{"formula": "MgRb2Cl2Br2(100) surface", "sg": "No. 139", "case": "film thickness 7.5 Å", "xc": "vdW-DF-cx", "electron affinity [eV]": 1.48}
{"formula": "GaSF", "sg": "No. 156", "case": "2D slab, 2-layer", "xc": "PBEsol+D3+SOC", "remark": "doubtful", "electron affinity [eV]": 3.61}
{"formula": "CdZn2SSe2", "sg": "I-4m2", "case": "(100) surface, 6.0 Å film", "xc": "PBEsol", "electron affinity [eV]": 3.94}
{"formula": "AsO2", "sg": "No. 62", "case": "2D slab, 2-layer", "xc": "HSE06+D3", "electron affinity [eV]": 4.54}
{"formula": "ZrHfO4(110) surface", "sg": "No. 141", "case": "film thickness 7.1 Å", "xc": "MS2", "electron affinity [eV]": 1.85}
{"formula": "SnIn2ZnSb4(100) surface", "sg": "No. 121", "case": "film thickness 16.0 Å", "xc": "MS0", "electron affinity [eV]": 4.58}
{"formula": "NdSF", "sg": "P4/nmm", "case": "(001) surface, 6.8 Å film", "xc": "HSE06", "electron affinity [eV]": 4.48}
{"formula": "CdZnS2", "sg": "Pmn21", "case": "(110) surface, 3.4 Å film", "xc": "r2SCAN", "electron affinity [eV]": 3.32}
{"formula": "CoSrNa2O4(100) surface", "sg": "No. 82", "case": "film thickness 8.5 Å", "xc": "r2SCAN", "electron affinity [eV]": 5.00}
{"formula": "AuCoF6", "case": "neutral F vacancy (site 2 of 3) in a sheet, 32-atom cell", "xc": "HSE06", "remark": "doubtful", "electron affinity [eV]": 7.36}
{"formula": "SnBr2", "sg": "P-3m1", "case": "sheet, 2 layers", "xc": "HSEsol", "electron affinity [eV]": 4.19}
{"formula": "triclinic TlSbS2(001) surface", "case": "film thickness 11.2 Å", "xc": "sX-LDA", "electron affinity [eV]": 3.76}
{"formula": "Al2In3P4Sb(11-20) surface", "sg": "No. 160", "case": "film thickness 4.1 Å", "xc": "PBEsol", "electron affinity [eV]": 3.73}
{"formula": "NaGeP(10-10) surface", "sg": "No. 186", "case": "film thickness 12.5 Å", "xc": "r2SCAN", "electron affinity [eV]": 3.67}
{"formula": "KClF2(11-20) surface", "sg": "No. 166", "case": "film thickness 13.0 Å", "xc": "HSE06", "electron affinity [eV]": 2.30}
{"formula": "Zn2Cd3Te5(010) surface", "sg": "No. 8", "case": "film thickness 4.5 Å", "xc": "BEEF-vdW", "electron affinity [eV]": 3.59}
{"formula": "GaBa2AsP(100) surface", "sg": "No. 59", "case": "film thickness 8.6 Å", "xc": "PBEsol", "electron affinity [eV]": 3.00}
{"formula": "BaCs2I4(100) surface", "sg": "No. 12", "case": "film thickness 13.4 Å", "xc": "LAK", "electron affinity [eV]": 1.67}
{"formula": "SnTeS4", "sg": "No. 31", "case": "2D slab, 3-layer", "xc": "HISS", "electron affinity [eV]": 4.98}
{"formula": "LaAuO", "sg": "P4/nmm", "case": "(101) surface, 7.0 Å film", "xc": "HSE06", "electron affinity [eV]": 2.83}
{"formula": "InAg2ScO4(10-10) surface", "sg": "No. 164", "case": "film thickness 14.0 Å", "xc": "PBEsol", "electron affinity [eV]": 4.75}
{"formula": "AgAuAl2O4", "sg": "P-6m2", "case": "(11-20) surface, 5.8 Å film", "xc": "vdW-DF-C09", "electron affinity [eV]": 4.14}
{"formula": "Ti2La2O7(110) surface", "sg": "No. 12", "case": "film thickness 17.3 Å", "xc": "PBEsol", "electron affinity [eV]": 2.36}
{"formula": "Mo2STe3", "sg": "No. 31", "case": "2D slab, 2-layer", "xc": "r2SCAN+rVV10", "remark": "doubtful", "electron affinity [eV]": 3.76}
{"formula": "TiSi2C3(11-20) surface", "sg": "No. 156", "case": "film thickness 4.7 Å", "xc": "HSE06", "electron affinity [eV]": 4.46}
{"formula": "Ga3NAsSb", "sg": "Cm", "case": "(010) surface, 3.8 Å film", "xc": "r2SCAN+SOC", "electron affinity [eV]": 3.56}
{"formula": "SnGaBiTe", "sg": "No. 160", "case": "2D slab, 1L", "xc": "r2SCAN", "remark": "doubtful", "electron affinity [eV]": 3.77}
{"formula": "CaRbCl3(101) surface", "sg": "No. 127", "case": "film thickness 4.4 Å", "xc": "HSE12", "electron affinity [eV]": 1.34}
{"formula": "Sr5Se4Te(100) surface", "sg": "No. 87", "case": "film thickness 19.9 Å", "xc": "PBEsol", "electron affinity [eV]": 2.62}
{"formula": "La2AsSb(110) surface", "sg": "No. 123", "case": "film thickness 9.4 Å", "xc": "r2SCAN", "electron affinity [eV]": 3.82}
{"formula": "Hf3TiS5Se3", "sg": "Cm", "case": "sheet, 1 layer", "xc": "HSEsol", "remark": "doubtful", "electron affinity [eV]": 5.25}
{"formula": "SnPtS2Se2", "sg": "Cm", "case": "sheet, 2 layers", "xc": "HSE06+D3", "remark": "doubtful", "electron affinity [eV]": 4.36}